First-principles data

Co5Pd2Ni5 (C2/m) (-1% biaxial strain in the (010) plane) was studied in GGA-PBEsol, where its net moment equals 1.03 μB per atom.

Within HSE, CsGdSe2 (P63/mmc) (on the lattice of CsGdS2) is found to have a net moment of 1.75 μB per atom.